compound; space group; functional; heat of formation [eV atom⁻¹]
Cu3RuTi4; P4mm, tetragonal; r2SCAN-L; -0.15